Simulation summary

- adsorbate-free cubic-phase TaN(100) with structural distortion, surface Ta atom (bonded to 3 N, and to 2 O of the adsorbate; 0.2 Å above the adsorbate-free surface's top heavy atom) beside reacted O3 (split into 3 × O (on Ta)), areal coverage of 0.65 per square nanometer: PBEsol ΔSCF on r2SCAN+rVV10 geometries (remark: its lab check passed, but had no case like this; the thin slab distorts; the surface is metastable, as it has a lower form; the slab is probably too thin, so it may be 0.4 eV off; other products may be lower) tantalum 4f7/2 core-electron binding energy shift (ΔCEBE) from the same level in the substrate 0.40 eV